First-principles data

When an O atom (bonded to 3 Ga; 3.52 Å from the defect) at an O vacancy (charge +2; the missing O was bonded to 2 Ga; nearest metals Ga at 2.7 Å, Ga at 2.7 Å, Ga at 2.9 Å, Ga at 2.9 Å and Ga at 3.4 Å) in amorphous In-Ga oxide (In:Ga = 1:5) is calculated with r2SCAN meta-GGA (remark: not checked against measurements; a learned potential made the glass; includes a lasting rearrangement of the glass; without the cell's charged background, about 0.2 eV higher per unit of positive charge; with the core hole its sign may differ), the initial-state O 1s binding-energy shift (relative to its element's mean in the defect-free film) is -0.04 eV and the initial-state O 1s binding-energy shift (relative to the same atom without the defect) is -0.22 eV. We ran r2SCAN meta-GGA on an O atom (neighbours Zn at 1.93 Å (which has 4 O), Zn at 1.97 Å (3 O), In at 2.21 Å (5 O), In at 2.49 Å (5 O); 2.77 Å from the defect) at an O vacancy with one H 2.2 Å away (charge -1; as H on metal; the missing O was bonded to 2 In and 1 Zn; the metals nearest to the vacant site are In at 1.6 Å, In at 1.8 Å, Zn at 2.3 Å, In at 3.2 Å and In at 3.3 Å) in a-InZnO (In:Zn = 1:1) (remark: not checked against measurements; a learned potential made the glass; the structure isn't a minimum in HSE06; it may ionize in a larger cell; metals trap two of the electrons, and in HSE06 such forms are almost never as stable as charge +1; without the cell's charged background, about 0.2 eV higher per unit of positive charge; with the core hole its sign may differ) and found that its initial-state O 1s binding-energy shift (relative to its element's mean in the defect-free film) is 0.21 eV and its initial-state O 1s binding-energy shift (relative to the same atom without the defect) is 0.36 eV. When an O atom (bonded to 2 In and 1 Zn; to 3 In and 1 Zn without the defect; 2.70 Å from the defect) at an O vacancy (charge +2; the missing O was bonded to 2 In and 2 Zn; nearest metals Zn at 2.1 Å, In at 2.2 Å, In at 2.3 Å, Zn at 2.4 Å and Zn at 3.2 Å) in amorphous In-Ga-Zn oxide (In:Ga:Zn = 5:1:6) is calculated with r2SCAN meta-GGA (remark: not checked against measurements; a learned potential made the glass; without the cell's charged background, about 0.2 eV higher per unit of positive charge; with the core hole its sign may differ), the initial-state O 1s binding-energy shift (relative to its element's mean in the defect-free film) is 0.14 eV and the initial-state O 1s binding-energy shift (relative to the same atom without the defect) is -0.11 eV. We ran r2SCAN meta-GGA on an O atom (of a hydroxyl; neighbours Ga at 1.99 Å (which has 3 O), Zn at 2.01 Å (4 O), Zn at 2.08 Å (4 O); H at 1.033 Å; 1.03 Å from the defect) at interstitial H (charge -1; as a hydroxyl; nearest metals Ga at 2.4 Å, Zn at 2.5 Å, Zn at 2.5 Å, Zn at 2.7 Å and Zn at 2.7 Å) in a-GaZnO (Ga:Zn = 1:2) (remark: not checked against measurements; a learned potential made the glass; metals trap two of the electrons, and in HSE06 such forms are almost never as stable as charge +1; includes a lasting rearrangement of the glass; without the cell's charged background, about 0.2 eV higher per unit of positive charge; with the core hole its sign may differ) and found that its initial-state O 1s binding-energy shift (relative to its element's mean in the defect-free film) is 0.67 eV and its initial-state O 1s binding-energy shift (relative to the same atom without the defect) is 1.28 eV. We ran r2SCAN meta-GGA on an O atom (bonded to 1 In and 2 Ga; 3.32 Å from the defect) at interstitial H (charge +1; as a hydroxyl; nearest metals Zn at 2.4 Å, Ga at 2.5 Å, Ga at 2.5 Å, In at 2.7 Å and In at 2.8 Å) in amorphous indium gallium zinc oxide with an atomic ratio of In:Ga:Zn = 1:4:1 (remark: not checked against measurements; a learned potential made the glass; without the cell's charged background, about 0.2 eV higher per unit of positive charge; with the core hole its sign may differ) and found that its initial-state O 1s binding-energy shift (relative to its element's mean in the defect-free film) is -0.28 eV and its initial-state O 1s binding-energy shift (relative to the same atom without the defect) is 0.37 eV. When an O atom (bonded to 3 In; 2.38 Å from the defect) at an O vacancy holding one H (charge -1; as H on metal; the missing O was bonded to 3 In; nearest metals In at 1.7 Å, In at 1.7 Å, In at 2.2 Å, Zn at 3.1 Å and Zn at 3.3 Å) in reduced-density amorphous InGaZnO4 (ρ = 4.75 g cm⁻³) is calculated with r2SCAN meta-GGA (remark: not checked against measurements; a learned potential made the glass; it may ionize in a larger cell; metals trap two of the electrons, and in HSE06 such forms are almost never as stable as charge +1; without the cell's charged background, about 0.2 eV higher per unit of positive charge; with the core hole its sign may differ), the initial-state O 1s binding-energy shift (relative to its element's mean in the defect-free film) is -0.25 eV and the initial-state O 1s binding-energy shift (relative to the same atom without the defect) is 0.33 eV. We ran r2SCAN meta-GGA on an O atom (bonded to 3 In and 1 Ga; 3.42 Å from the defect) at an O vacancy (charge +2; the missing O was bonded to 3 Ga; nearest metals Ga at 2.0 Å, Ga at 2.2 Å, Ga at 2.3 Å, Ga at 3.2 Å and In at 3.5 Å) in a-InGaO (In:Ga = 1:1) (remark: not checked against measurements; a learned potential made the glass; without the cell's charged background, about 0.2 eV higher per unit of positive charge; with the core hole its sign may differ) and found that its initial-state O 1s binding-energy shift (relative to its element's mean in the defect-free film) is 0.78 eV and its initial-state O 1s binding-energy shift (relative to the same atom without the defect) is 0.15 eV. When an O atom (bonded to 1 In and 3 Zn; 3.47 Å from the defect) at an O vacancy (charge +2; the missing O was bonded to 1 In and 3 Zn; nearest metals Zn at 1.8 Å, In at 2.5 Å, Zn at 2.5 Å, Zn at 2.6 Å and In at 3.3 Å) in amorphous In-Zn oxide (In:Zn = 1:2) is calculated with r2SCAN meta-GGA (remark: not checked against measurements; a learned potential made the glass; includes a lasting rearrangement of the glass; without the cell's charged background, about 0.2 eV higher per unit of positive charge; with the core hole its sign may differ), the initial-state O 1s binding-energy shift (relative to its element's mean in the defect-free film) is 0.58 eV and the initial-state O 1s binding-energy shift (relative to the same atom without the defect) is -0.08 eV. We ran r2SCAN meta-GGA on an O atom (neighbours Ga at 1.87 Å (which has 4 O), Ga at 1.90 Å (3 O), Zn at 2.05 Å (4 O); 2.06 Å from the defect) at an O vacancy (charge 0; the missing O was bonded to 2 Ga and 1 Zn; nearest metals Ga at 1.4 Å, Zn at 1.9 Å, Ga at 2.0 Å, Ga at 3.3 Å and Ga at 3.4 Å) in amorphous Ga-Zn oxide (Ga:Zn = 1:1) (remark: not checked against measurements; a learned potential made the glass; with the core hole its sign may differ) and found that its initial-state O 1s binding-energy shift (relative to its element's mean in the defect-free film) is -0.14 eV and its initial-state O 1s binding-energy shift (relative to the same atom without the defect) is 0.39 eV. When an O atom (bonded to 4 In; to 3 In and 1 Zn without the defect; 2.28 Å from the defect) at an O vacancy with one H 3.4 Å away (charge -1; as H on metal; the missing O was bonded to 3 In and 1 Zn; the metals nearest to the vacant site are In at 1.7 Å, In at 2.0 Å, In at 2.4 Å, In at 2.5 Å and Zn at 3.7 Å) in a-InZnO (In:Zn = 5:1) is calculated with r2SCAN meta-GGA (remark: not checked against measurements; a learned potential made the glass; the structure isn't a minimum in HSE06; it may ionize in a larger cell; metals trap two of the electrons, and in HSE06 such forms are almost never as stable as charge +1; without the cell's charged background, about 0.2 eV higher per unit of positive charge; with the core hole its sign may differ), the initial-state O 1s binding-energy shift (relative to its element's mean in the defect-free film) is 0.03 eV and the initial-state O 1s binding-energy shift (relative to the same atom without the defect) is -0.06 eV. We ran r2SCAN meta-GGA on an O atom (bonded to 1 In and 2 Ga; 3.62 Å from the defect) at an O vacancy holding one H (charge +1; as H on metal; the missing O was bonded to 1 In and 2 Ga; nearest metals Ga at 1.8 Å, Ga at 2.2 Å, In at 3.3 Å, In at 3.4 Å and Ga at 3.5 Å) in amorphous indium gallium zinc oxide with an atomic ratio of In:Ga:Zn = 1:2:1 (remark: not checked against measurements; a learned potential made the glass; without the cell's charged background, about 0.2 eV higher per unit of positive charge; with the core hole its sign may differ) and found that its initial-state O 1s binding-energy shift (relative to its element's mean in the defect-free film) is -0.40 eV and its initial-state O 1s binding-energy shift (relative to the same atom without the defect) is -0.10 eV. When an O atom (bonded to 2 In and 2 Zn; 3.07 Å from the defect) at interstitial H (charge +1; as a hydroxyl; nearest metals Ga at 2.6 Å, Zn at 2.6 Å, In at 2.7 Å, In at 2.7 Å and In at 2.7 Å) in amorphous indium gallium zinc oxide with an atomic ratio of In:Ga:Zn = 2:3:1 is calculated with r2SCAN meta-GGA (remark: not checked against measurements; a learned potential made the glass; the structure isn't a minimum in HSE06; includes a lasting rearrangement of the glass; without the cell's charged background, about 0.2 eV higher per unit of positive charge; with the core hole its sign may differ), the initial-state O 1s binding-energy shift (relative to its element's mean in the defect-free film) is -0.37 eV and the initial-state O 1s binding-energy shift (relative to the same atom without the defect) is -0.08 eV. We ran r2SCAN meta-GGA on an O atom (neighbours Ga at 1.83 Å (which has 4 O), Zn at 1.93 Å (4 O), Zn at 1.93 Å (4 O)) in amorphous indium gallium zinc oxide with an atomic ratio of In:Ga:Zn = 1:3:6 (undefected host, quenched structure no. 7) (remark: not checked against measurements; a learned potential made the glass) and found that its initial-state O 1s binding-energy shift (relative to its element's mean in the defect-free film) is -0.10 eV. We ran r2SCAN meta-GGA on an O atom (bonded to 2 In, 1 Ga and 1 Zn; to 1 In, 1 Ga and 1 Zn without the defect; 2.48 Å from the defect) at interstitial H (charge -1; as H on metal; nearest metals In at 1.8 Å, Zn at 2.4 Å, Zn at 2.5 Å, In at 2.8 Å and Zn at 3.0 Å) in amorphous indium gallium zinc oxide with an atomic ratio of In:Ga:Zn = 2:1:3 (remark: not checked against measurements; a learned potential made the glass; usually not the lowest form at this charge; without the cell's charged background, about 0.2 eV higher per unit of positive charge; with the core hole its sign may differ) and found that its initial-state O 1s binding-energy shift (relative to its element's mean in the defect-free film) is 0.33 eV and its initial-state O 1s binding-energy shift (relative to the same atom without the defect) is 0.22 eV. We ran r2SCAN meta-GGA on an O atom (bonded to 3 Ga; 2.97 Å from the defect) at interstitial H (charge -1; as H on metal; nearest metals Ga at 1.5 Å, Zn at 2.2 Å, Ga at 2.7 Å, Ga at 3.0 Å and Ga at 3.3 Å) in a-GaZnO (Ga:Zn = 5:1) (remark: not checked against measurements; a learned potential made the glass; usually not the lowest form at this charge; includes a lasting rearrangement of the glass; without the cell's charged background, about 0.2 eV higher per unit of positive charge; with the core hole its sign may differ) and found that its initial-state O 1s binding-energy shift (relative to its element's mean in the defect-free film) is 0.04 eV and its initial-state O 1s binding-energy shift (relative to the same atom without the defect) is 0.02 eV. We ran r2SCAN meta-GGA on an O atom (bonded to 2 In and 1 Ga; 3.73 Å from the defect) at interstitial H (charge +1; as a hydroxyl; nearest metals In at 2.6 Å, In at 2.6 Å, Zn at 2.7 Å, In at 2.8 Å and In at 3.3 Å) in amorphous indium gallium zinc oxide with an atomic ratio of In:Ga:Zn = 10:1:1 (remark: not checked against measurements; a learned potential made the glass; without the cell's charged background, about 0.2 eV higher per unit of positive charge; with the core hole its sign may differ) and found that its initial-state O 1s binding-energy shift (relative to its element's mean in the defect-free film) is -0.24 eV and its initial-state O 1s binding-energy shift (relative to the same atom without the defect) is 0.12 eV. We ran r2SCAN meta-GGA on an O atom (bonded to 2 In, 1 Ga and 1 Zn; 3.23 Å from the defect) at an O vacancy with one H 2.9 Å away (charge -1; as H on metal; the missing O was bonded to 2 In, 1 Ga and 1 Zn; the metals nearest to the vacant site are Ga at 1.4 Å, In at 2.0 Å, In at 2.2 Å, Zn at 2.4 Å and Ga at 3.2 Å) in amorphous indium gallium zinc oxide with an atomic ratio of In:Ga:Zn = 3:1:1 (remark: not checked against measurements; a learned potential made the glass; the structure isn't a minimum in HSE06; it may ionize in a larger cell; metals trap two of the electrons, and in HSE06 such forms are almost never as stable as charge +1; without the cell's charged background, about 0.2 eV higher per unit of positive charge; with the core hole its sign may differ) and found that its initial-state O 1s binding-energy shift (relative to its element's mean in the defect-free film) is -0.01 eV and its initial-state O 1s binding-energy shift (relative to the same atom without the defect) is 0.07 eV. When an O atom (bonded to 2 In and 1 Ga; 2.97 Å from the defect) at interstitial H (charge +1; as a hydroxyl; nearest metals In at 2.7 Å, Zn at 2.7 Å, Zn at 2.8 Å, In at 2.8 Å and In at 2.9 Å) in amorphous indium gallium zinc oxide with an atomic ratio of In:Ga:Zn = 4:1:1 is calculated with r2SCAN meta-GGA (remark: not checked against measurements; a learned potential made the glass; without the cell's charged background, about 0.2 eV higher per unit of positive charge; with the core hole its sign may differ), the initial-state O 1s binding-energy shift (relative to its element's mean in the defect-free film) is -0.24 eV and the initial-state O 1s binding-energy shift (relative to the same atom without the defect) is 0.09 eV. We ran r2SCAN meta-GGA on an O atom (bonded to 1 In, 2 Ga and 1 Zn; 2.69 Å from the defect) at an O vacancy (charge +2; the missing O was bonded to 1 In, 1 Ga and 2 Zn; nearest metals Ga at 2.0 Å, Zn at 2.1 Å, Zn at 2.5 Å, In at 2.7 Å and Ga at 3.5 Å) in amorphous In-Ga-Zn oxide (In:Ga:Zn = 1:3:2) (remark: not checked against measurements; a learned potential made the glass; includes a lasting rearrangement of the glass; without the cell's charged background, about 0.2 eV higher per unit of positive charge; with the core hole its sign may differ) and found that its initial-state O 1s binding-energy shift (relative to its element's mean in the defect-free film) is 0.36 eV and its initial-state O 1s binding-energy shift (relative to the same atom without the defect) is 0.84 eV. When an O atom (bonded to 2 In and 2 Zn; 3.02 Å from the defect) at two interstitial H from a split H2 (charge 0; as one H on metal and a hydroxyl; the metals nearest to either H are Zn at 1.6 Å, Zn at 2.4 Å, In at 2.5 Å, Zn at 2.6 Å and In at 2.7 Å) in amorphous In-Zn oxide (In:Zn = 2:1) is calculated with r2SCAN meta-GGA (remark: not checked against measurements; a learned potential made the glass; with the core hole its sign may differ), the initial-state O 1s binding-energy shift (relative to its element's mean in the defect-free film) is 0.20 eV and the initial-state O 1s binding-energy shift (relative to the same atom without the defect) is 0.00 eV. We ran r2SCAN meta-GGA on an O atom (bonded to 2 In and 1 Zn; 2.96 Å from the defect) at an O vacancy holding one H (charge -1; as H on metal; the missing O was bonded to 2 In and 2 Zn; nearest metals Zn at 1.8 Å, In at 2.3 Å, In at 2.4 Å, Zn at 2.7 Å and Zn at 3.6 Å) in a-InZnO (In:Zn = 1:5) (remark: not checked against measurements; a learned potential made the glass; it may ionize in a larger cell; metals trap two of the electrons, and in HSE06 such forms are almost never as stable as charge +1; without the cell's charged background, about 0.2 eV higher per unit of positive charge; with the core hole its sign may differ) and found that its initial-state O 1s binding-energy shift (relative to its element's mean in the defect-free film) is -0.41 eV and its initial-state O 1s binding-energy shift (relative to the same atom without the defect) is 0.05 eV. When an O atom (bonded to 2 In and 1 Ga; 2.97 Å from the defect) at an O vacancy with one H 3.7 Å away (charge -1; as H on metal; the missing O was bonded to 1 In, 1 Ga and 1 Zn; the metals nearest to the vacant site are In at 2.2 Å, In at 2.6 Å, Ga at 3.3 Å, Zn at 3.6 Å and Ga at 3.8 Å) in amorphous indium gallium zinc oxide with an atomic ratio of In:Ga:Zn = 2:1:1 is calculated with r2SCAN meta-GGA (remark: not checked against measurements; a learned potential made the glass; it may ionize in a larger cell; metals trap two of the electrons, and in HSE06 such forms are almost never as stable as charge +1; includes a lasting rearrangement of the glass; without the cell's charged background, about 0.2 eV higher per unit of positive charge; with the core hole its sign may differ), the initial-state O 1s binding-energy shift (relative to its element's mean in the defect-free film) is -0.10 eV and the initial-state O 1s binding-energy shift (relative to the same atom without the defect) is 0.12 eV. We ran r2SCAN meta-GGA on an O atom (bonded to 2 Ga and 1 Zn; 3.14 Å from the defect) at an O vacancy holding one H (charge -1; as H on metal; the missing O was bonded to 2 Ga and 1 Zn; nearest metals Ga at 1.7 Å, Zn at 2.0 Å, Ga at 2.5 Å, Zn at 3.0 Å and Ga at 3.1 Å) in amorphous Ga-Zn oxide (Ga:Zn = 2:1) (remark: not checked against measurements; a learned potential made the glass; metals trap two of the electrons; without the cell's charged background, about 0.2 eV higher per unit of positive charge; with the core hole its sign may differ) and found that its initial-state O 1s binding-energy shift (relative to its element's mean in the defect-free film) is 0.22 eV and its initial-state O 1s binding-energy shift (relative to the same atom without the defect) is 0.28 eV. We ran r2SCAN meta-GGA on an O atom (bonded to 1 Ga and 3 Zn; to 1 Ga and 2 Zn without the defect; 3.08 Å from the defect) at interstitial H (charge -1; as H on metal; nearest metals Zn at 1.5 Å, Zn at 2.0 Å, Zn at 2.7 Å, Zn at 2.8 Å and Zn at 3.0 Å) in a-GaZnO (Ga:Zn = 1:5) (remark: not checked against measurements; a learned potential made the glass; usually not the lowest form at this charge; without the cell's charged background, about 0.2 eV higher per unit of positive charge; with the core hole its sign may differ) and found that its initial-state O 1s binding-energy shift (relative to its element's mean in the defect-free film) is -0.15 eV and its initial-state O 1s binding-energy shift (relative to the same atom without the defect) is 0.07 eV.